According to PET-OMAD-S (machine-learned potential), KBeSb (space group #187) has a VRH shear modulus G of 25.90 GPa, a VRH Young's modulus of 62.05 GPa, a stiffness matrix element C11 of 103.3 GPa, a stiffness matrix element C12 of 19.23 GPa, a stiffness matrix element C13 of 6.32 GPa and a stiffness matrix element C33 of 55.47 GPa.
At the PET-OMAD-S (machine-learned potential) level, Li2MgSnSe3S (space group #1) shows a VRH shear modulus G of 12.81 GPa, a VRH Young's modulus of 33.98 GPa, an isotropic Poisson ratio (VRH) of 0.326, an isotropic aggregate VP of 3.707 km/s, a shear sound speed (polycrystalline) of 1.882 km/s and a Debye temperature ΘD from the average sound velocity of 216.4 K.